Computed values

the aqueous conversion of [B(C2H4NO2)(C2H5NO2)(OH)2] (tetrahedral, singlet, ligand bound by 1 amine N and 1 carboxyl O, protonated at amine N) to [B(C2H4NO2)2(OH)] (tetrahedral, singlet, ligand bound by 2 amine N and 1 carboxyl O), balanced by liquid water; ligand, in any protonation state: glycinate by r2SCAN-D4/SMD//B3LYP-D4 with no outer waters (remark: not checked against measurements) → ΔG° at 25 °C 7.5 kJ/mol
aqueous conversion of [TaO(H2SiO4)(OH)3(H2O)]²⁻ (distorted octahedral, singlet, ligand bound by 1 O, protonated at O ×2) to [TaO(H3SiO4)(OH)4]²⁻ (octahedral, singlet, ligand bound by 1 O, protonated at O ×3), balanced by liquid water; ligand, in any protonation state: silicate by ωB97M-V/SMD//B3LYP-D4 with no outer waters (remark: not checked against measurements) → ΔG° at 25 °C -7.3 kJ/mol
aqueous conversion of [WCl2(OH)3(H2O)]⁻ (octahedral, triplet) to [WOCl2(OH)(H2O)]⁻ (trigonal bipyramidal, singlet), reaction balanced with liquid water by PBE0-D3(BJ)/SMD//B3LYP-D4 with no outer waters (remark: not checked against measurements) → ΔG° at 25 °C 52.2 kJ/mol
the aqueous conversion of [Pb(C3H4N2)2(H2O)4]²⁺ (distorted pentagonal pyramidal, singlet, ligand bound by 2 ring N, protonated at ring N ×2) to [Pb(C3H4N2)2(H2O)2]²⁺ (seesaw, singlet, ligand bound by 2 ring N, protonated at ring N ×2), balanced by liquid water; ligand, in any protonation state: pyrazole by LC-ωPBE-D3(BJ)/SMD//B3LYP-D4 with no outer waters (remark: not checked against measurements) → ΔG° at 25 °C -19.6 kJ/mol